Computed values

When Zn2CuBa (space group R-3m, rhombohedral) is calculated with r²SCAN, the closest Cu–Zn contact distance is 2.52 Å and the closest Ba–Zn contact distance is 3.32 Å.